Computed values

| crystal | symmetry | method | result |
|---|---|---|---|
| Ac5NpN6 | C2/m | r²SCAN | nearest-neighbour Np–N distance 2.29 Å; nearest-neighbour Ac–N distance 2.60 Å |
| PtCu4Au4 | I4/mmm, No. 139 | r²SCAN | nearest-neighbour Cu–Au distance 2.66 Å; nearest-neighbour Pt–Cu distance 2.70 Å |
| La2YNi9 | R-3m, No. 166 | r²SCAN | smallest nickel–nickel separation d_min 2.41 Å; nearest-neighbour Y–Ni distance 2.86 Å; nearest-neighbour La–Ni distance 2.88 Å |
| Zr2PtSi | Amm2, No. 38 | r²SCAN | nearest-neighbour Pt–Si distance 2.53 Å; nearest-neighbour Zr–Si distance 2.76 Å |
| CeAsTe | I4/mmm, No. 139 | r2SCAN+rVV10 | smallest arsenic–arsenic separation d_min 2.97 Å; nearest-neighbour Ce–As distance 3.07 Å; nearest-neighbour Ce–Te distance 3.18 Å |
| Zr2Se2BrCl | Pmm2, No. 25 | r2SCAN+rVV10 | nearest-neighbour Zr–Cl distance 2.59 Å; nearest-neighbour Zr–Se distance 2.66 Å; nearest-neighbour Zr–Br distance 2.73 Å |
| Sr6AgZn2 | C2/m, No. 12 | r²SCAN | smallest zinc–zinc separation d_min 2.39 Å; nearest-neighbour Ag–Zn distance 2.87 Å; nearest-neighbour Sr–Zn distance 3.21 Å; nearest-neighbour Sr–Ag distance 3.33 Å |
| TiCoBi | F-43m, No. 216 | r²SCAN | nearest-neighbour Co–Bi distance 2.59 Å; nearest-neighbour Ti–Co distance 2.59 Å |
| Rb2Eu2BiSb | P4mm, No. 99 | r2SCAN+rVV10 | nearest-neighbour Eu–Sb distance 3.26 Å; nearest-neighbour Eu–Bi distance 3.31 Å; nearest-neighbour Rb–Bi distance 3.68 Å; nearest-neighbour Rb–Sb distance 3.69 Å |
| Rb2Mg2TeO6 | C2/m, No. 12 | r²SCAN | nearest-neighbour Te–O distance 1.95 Å; nearest-neighbour Mg–O distance 2.11 Å; nearest-neighbour Rb–O distance 2.80 Å |
| hexagonal perovskite cesium copper trichloride | P6122, No. 178 | r2SCAN+U+rVV10 | nearest-neighbour Cu–Cl distance 2.29 Å; nearest-neighbour Cs–Cl distance 3.57 Å |
| C18H13Cl2N3OS | P-1, No. 2 | r2SCAN+rVV10 | nearest-neighbour C–S distance 1.73 Å |
| Ho2Ge2O7 pyrogermanate | - | r²SCAN | nearest-neighbour Ge–O distance 1.74 Å; nearest-neighbour Ho–O distance 2.21 Å |
| C16H8O3 | P-1, No. 2 | r2SCAN+rVV10 | nearest-neighbour C–H distance 1.08 Å; nearest-neighbour C–O distance 1.20 Å; smallest carbon–carbon separation d_min 1.21 Å |
| Li3NpTi2Se6 | C2/m, No. 12 | r²SCAN | nearest-neighbour Ti–Se distance 2.63 Å; nearest-neighbour Li–Se distance 2.65 Å; nearest-neighbour Np–Se distance 2.86 Å |
| C8H20BiCuI5N | P-1 | r2SCAN+rVV10 | nearest-neighbour H–C distance 1.09 Å; nearest-neighbour N–C distance 1.52 Å; nearest-neighbour Cu–I distance 2.61 Å; nearest-neighbour Bi–I distance 2.90 Å; nearest-neighbour H–I distance 2.98 Å |